alpha-Al2O3, substitutional calcium impurity at the aluminum site (CaAl), charge 0, spin 1/2, about C1 symmetry, nucleus: Ca with 6 O at 2.08 to 2.31 Å, part of the defect, 2.15 Å from the atom with the most spin by DD-PBE0 on HSE06 geometries (remark: the isotropic part lacks core polarization) -> A_iso(⁴³Ca) -12.5 MHz, anisotropic ⁴³Ca hyperfine constant b (A∥ = a + 2b) -3.72 MHz